Computed values

We ran DFT-PBEsol on GaInHf4N2 in P-6m2 and found that its phonon-limited resistivity at 300 K is 27.5 μΩ cm.

We ran DFT-PBEsol on Mo5Ti3 in Amm2 and found that its phonon-limited resistivity at 300 K is 23.6 μΩ cm.

When Al4CuPdSc2 in Amm2 (at the lattice parameters of Y2PdCuAl4) is calculated with DFT-PBEsol, the phonon-limited resistivity at 300 K is 31.7 μΩ cm.

When Ca2Ag in I4/mmm is calculated with DFT-PBEsol, the phonon-limited resistivity at 300 K is 12.2 μΩ cm.

When InHf2N in P63/mmc is calculated with DFT-PBEsol, the phonon-limited resistivity at 300 K is 23.1 μΩ cm.

We ran DFT-r2SCAN on SnV in I4/mmm and found that its phonon-limited resistivity at 300 K is 56.4 μΩ cm.

We ran DFT-r2SCAN on Pt2Au in P-3m1 and found that its phonon-limited resistivity at 300 K is 10.5 μΩ cm.

We ran DFT-PBEsol on VNbN2 in Pmc21 (remark: doubtful) and found that its phonon-limited resistivity at 300 K is 33.9 μΩ cm.

When Pd2Y2Ge in Immm (at the lattice parameters of La2Pd2Ge) is calculated with DFT-PBEsol, the phonon-limited resistivity at 300 K is 81.3 μΩ cm.

When Rh3MgB in P63/mmc is calculated with DFT-PBEsol, the phonon-limited resistivity at 300 K is 28.8 μΩ cm.

When SrSi2 in P-3m1 is calculated with DFT-PBEsol, the phonon-limited resistivity at 300 K is 22.3 μΩ cm.

When Al3Ni4Hf in P4/mmm is calculated with DFT-PBEsol, the phonon-limited resistivity at 300 K is 21.8 μΩ cm.

When Zr3MgN in Pmmm is calculated with DFT-r2SCAN, the phonon-limited resistivity at 300 K is 36.7 μΩ cm.

We ran DFT-r2SCAN on Ru3V2Zr in P4/mmm and found that its phonon-limited resistivity at 300 K is 42.1 μΩ cm.

We ran DFT-r2SCAN on CuMg3Ca2 in R-3m and found that its phonon-limited resistivity at 300 K is 11.7 μΩ cm.

We ran DFT-r2SCAN on Sn2Pt2La in I4/mmm and found that its phonon-limited resistivity at 300 K is 15.7 μΩ cm.

When TaSc3O in Pm-3m is calculated with DFT-PBEsol, the phonon-limited resistivity at 300 K is 58.9 μΩ cm.

We ran DFT-PBEsol on PtLaSi2 in R-3m and found that its phonon-limited resistivity at 300 K is 22.2 μΩ cm.

When Ti4Ta2C3N3 in P3m1 is calculated with DFT-PBEsol, the phonon-limited resistivity at 300 K is 40.0 μΩ cm.

When Al2CuSe4 in P-42m is calculated with DFT-PBEsol, the phonon-limited resistivity at 300 K is 58.2 μΩ cm.

We ran DFT-r2SCAN on Al3Ga in Cmmm and found that its phonon-limited resistivity at 300 K is 3.7 μΩ cm.

We ran DFT-PBEsol on Ag2Si in R-3m (at the lattice parameters of Li2Si) and found that its phonon-limited resistivity at 300 K is 16.9 μΩ cm.

We ran DFT-PBEsol on InPdScMg in F-43m and found that its phonon-limited resistivity at 300 K is 26.7 μΩ cm.

We ran DFT-r2SCAN on AgPd in Fd-3m and found that its phonon-limited resistivity at 300 K is 3.7 μΩ cm.